Relaxed structures from a DFT study of these cases:
- solid Sn(C10H20NO3)(OtBu) (C10H20NO3 has SMILES CC(C)([O-])CN(CC[O-])CC(C)(C)[O-]); molecular crystal
- gaseous Sn(C10H20NO3)(OtBu) (C10H20NO3 has SMILES CC(C)([O-])CN(CC[O-])CC(C)(C)[O-])

They can include metastable forms, forms that only their symmetry keeps from distorting, and reference structures, such as a clean host or a free molecule. Many lattices were held, and may come from another functional.

The crystal (SnC14H29NO4), relaxed in rev-vdW-DF2 with the lattice free:
{"group": "P2_1/c", "cell": {"a": 14.623, "b": 10.378, "c": 22.792, "beta": 94.8}, "sites": [["C", "4e", 0.0288, 0.1986, 0.17], ["C", "4e", 0.0395, 0.6899, 0.5821], ["C", "4e", 0.0497, 0.7084, 0.8156], ["C", "4e", 0.0652, 0.1982, 0.9292], ["C", "4e", 0.074, 0.1324, 0.2253], ["C", "4e", 0.0944, 0.1616, 0.4407], ["C", "4e", 0.0996, 0.1125, 0.9811], ["C", "4e", 0.1001, 0.223, 0.6403], ["C", "4e", 0.1442, 0.6926, 0.2414], ["C", "4e", 0.1845, 0.7289, 0.9424], ["C", "4e", 0.1929, 0.5631, 0.2367], ["C", "4e", 0.2206, 0.7229, 0.8337], ["C", "4e", 0.2461, 0.7213, 0.3961], ["C", "4e", 0.2535, 0.5258, 0.0678], ["C", "4e", 0.28, 0.1851, 0.3166], ["C", "4e", 0.3022, 0.5198, 0.6263], ["C", "4e", 0.3389, 0.1691, 0.6093], ["C", "4e", 0.3455, 0.0255, 0.5952], ["C", "4e", 0.3459, 0.7412, 0.9136], ["C", "4e", 0.3629, 0.2461, 0.4136], ["C", "4e", 0.3702, 0.2341, 0.3471], ["C", "4e", 0.3753, 0.5003, 0.5308], ["C", "4e", 0.3839, 0.5604, 0.5922], ["C", "4e", 0.3925, 0.1342, 0.8187], ["C", "4e", 0.4212, 0.0035, 0.5538], ["C", "4e", 0.4528, 0.6615, 0.7697], ["C", "4e", 0.4767, 0.5493, 0.7304], ["C", "4e", 0.4791, 0.5197, 0.6224], ["H", "4e", 0.0258, 0.0666, 0.2449], ["H", "4e", 0.0266, 0.6472, 0.7776], ["H", "4e", 0.0608, 0.5903, 0.5928], ["H", "4e", 0.0632, 0.7472, 0.1193], ["H", "4e", 0.0638, 0.1229, 0.4796], ["H", "4e", 0.0654, 0.6451, 0.8538], ["H", "4e", 0.0685, 0.1736, 0.6008], ["H", "4e", 0.0693, 0.1408, 0.0218], ["H", "4e", 0.0719, 0.1015, 0.4022], ["H", "4e", 0.0729, 0.7218, 0.543], ["H", "4e", 0.0749, 0.6876, 0.2188], ["H", "4e", 0.0804, 0.011, 0.9722], ["H", "4e", 0.099, 0.2034, 0.2588], ["H", "4e", 0.1128, 0.7394, 0.4331], ["H", "4e", 0.1312, 0.1511, 0.6715], ["H", "4e", 0.1325, 0.074, 0.2129], ["H", "4e", 0.1541, 0.2125, 0.1267], ["H", "4e", 0.1697, 0.1551, 0.4481], ["H", "4e", 0.175, 0.1186, 0.9886], ["H", "4e", 0.1825, 0.7297, 0.721], ["H", "4e", 0.1858, 0.6228, 0.945], ["H", "4e", 0.1928, 0.537, 0.1898], ["H", "4e", 0.1981, 0.504, 0.0962], ["H", "4e", 0.2099, 0.7324, 0.4857], ["H", "4e", 0.2152, 0.6167, 0.8354], ["H", "4e", 0.223, 0.2486, 0.8227], ["H", "4e", 0.2356, 0.0187, 0.5245], ["H", "4e", 0.238, 0.5436, 0.5997], ["H", "4e", 0.2575, 0.6308, 0.0621], ["H", "4e", 0.2633, 0.091, 0.3354], ["H", "4e", 0.2658, 0.5718, 0.2536], ["H", "4e", 0.2765, 0.7474, 0.8061], ["H", "4e", 0.2868, 0.1724, 0.2691], ["H", "4e", 0.2955, 0.1832, 0.646], ["H", "4e", 0.3015, 0.572, 0.6684], ["H", "4e", 0.3026, 0.0844, 0.1356], ["H", "4e", 0.3081, 0.5222, 0.5075], ["H", "4e", 0.3085, 0.2226, 0.5707], ["H", "4e", 0.3116, 0.1807, 0.9234], ["H", "4e", 0.3419, 0.1524, 0.4308], ["H", "4e", 0.3514, 0.0563, 0.8366], ["H", "4e", 0.3545, 0.6357, 0.911], ["H", "4e", 0.3663, 0.7286, 0.4591], ["H", "4e", 0.3731, 0.1413, 0.7711], ["H", "4e", 0.3833, 0.1053, 0.0335], ["H", "4e", 0.3915, 0.713, 0.3836], ["H", "4e", 0.4076, 0.2087, 0.6221], ["H", "4e", 0.4089, 0.0624, 0.5137], ["H", "4e", 0.4157, 0.0108, 0.2202], ["H", "4e", 0.4207, 0.621, 0.8078], ["H", "4e", 0.4235, 0.5983, 0.0399], ["H", "4e", 0.4288, 0.5392, 0.5046], ["H", "4e", 0.4296, 0.2282, 0.937], ["H", "4e", 0.469, 0.5109, 0.2473], ["H", "4e", 0.4696, 0.0321, 0.9098], ["H", "4e", 0.4786, 0.0832, 0.135], ["H", "4e", 0.4835, 0.2119, 0.7132], ["H", "4e", 0.4885, 0.0305, 0.5758], ["N", "4e", 0.135, 0.7222, 0.3044], ["N", "4e", 0.4917, 0.0996, 0.8256], ["O", "4e", 0.006, 0.6026, 0.3714], ["O", "4e", 0.1082, 0.1621, 0.8765], ["O", "4e", 0.1476, 0.0365, 0.7666], ["O", "4e", 0.2411, 0.5825, 0.3937], ["O", "4e", 0.367, 0.5366, 0.1517], ["O", "4e", 0.3818, 0.6979, 0.5848], ["O", "4e", 0.3905, 0.7499, 0.2394], ["O", "4e", 0.4386, 0.1401, 0.3361], ["Sn", "4e", 0.1238, 0.5187, 0.3492], ["Sn", "4e", 0.4314, 0.7059, 0.1586]]}

A free molecule (14 C, 29 H, 1 N, 4 O and 1 Sn atoms), relaxed in rev-vdW-DF2:
49
pbc="F F F"
H -4.11 2.347 -2.113
H -3.06 3.244 -3.251
H -2.972 3.573 -1.493
H 0.135 1.54 -2.13
H -0.483 3.055 -1.394
H -0.512 2.829 -3.169
H -1.471 -0.189 -2.992
H -3.227 0.15 -3.023
H -2.134 0.998 -4.154
H -0.749 -3.286 -1.714
H -1.193 -2.872 -0.049
H 0.051 -4.124 -0.353
H 1.351 -2.581 -2.736
H 2.334 -3.358 -1.462
H 2.549 -1.619 -1.831
H 1.861 3.35 2.245
H 2.804 2.126 3.142
H 1.07 2.383 3.517
H 2.435 2.379 0.08
H 2.094 0.688 -0.332
H 3.428 1.08 0.8
H -2.263 -1.87 3.245
H -1.406 -0.313 3.392
H -0.457 -2.862 1.954
H 0.26 -2.158 3.43
H 1.711 -2.857 1.085
H 2.37 -1.32 0.476
H 2.392 -0.427 2.604
H 0.837 0.08 3.318
O -2.178 -0.785 1.507
O -2.266 1.158 -0.769
O 0.152 -0.832 -1.147
O 0.112 1.659 1.201
C -3.111 2.787 -2.25
C -0.641 2.321 -2.199
C -2.228 0.598 -3.132
C -0.35 -3.156 -0.697
C 1.811 -2.431 -1.749
C 1.817 2.354 2.71
C 2.408 1.356 0.484
C -1.573 -1.184 2.723
C -2.039 1.705 -2.091
C 0.733 -2.067 -0.725
C 1.42 1.314 1.659
C -0.25 -1.919 2.477
C 1.439 -1.876 0.652
C 1.372 -0.069 2.368
N 0.629 -1.099 1.611
Sn -0.901 0.179 0.273
